Computed values

Q: What does PBEsol give for Si: silicon with 1 C and 2 N added, and 1 Si removed, structure fbf3cd?
A: The energy from the start is -3.79 eV.

Task: estimate the PBEsol result for HfO2: monoclinic HfO2 with 1 Si added, and 1 Hf and 2 O removed, in charge state +2, structure e65bf1.
Answer: energy from the start -0.74 eV

Q: What does PBEsol give for SiC: 4H-SiC with 2 Al and 1 C added, and 3 Si removed, in charge state −2, structure baed90?
A: The energy from the start is -0.05 eV.